DFT results

the gas-phase ion-pair formation e⁻ + ZnEt2(NHMe2) → ZnEt(NHMe2)⁺ + C2H5⁻ + e⁻ / ωB97M-V//ωB97X-D3(BJ) (remark: not checked against measurements) / thermodynamic threshold (T = 0 K) 7.87 eV
gas-phase dissociation InH2(hmds) → InH(hmds) + H, hmds: bis(trimethylsilyl)amido / B2GP-PLYP-D3(BJ)//ωB97X-D3(BJ) (remark: not checked against measurements) / bond cleavage energy at 0 K 2.87 eV
isolated Pd⁰–Cd⁰ atom pair, lowest electronic state found, head-on collision, by centre-of-mass energy / scalar-relativistic Hartree-Fock (remark: not checked against measurements) / distance of closest approach r_0 at E = 1000 eV 0.706 Å / distance of closest approach r_0 at E = 3000 eV 0.509 Å
bare Ru(0001), C atom (bonded to 2 H, C and I) of intact adsorbed EtI, coverage 0.99 per nm² / RPBE ΔSCF on r2SCAN+rVV10 geometries (remark: not checked against measurements; at best metastable, as a reacted form is lower) / core-level C 1s binding-energy shift (relative to C bonded to 2 H, C and I in gaseous EtI, after adding the adsorbate-free surface's work function) -2.74 eV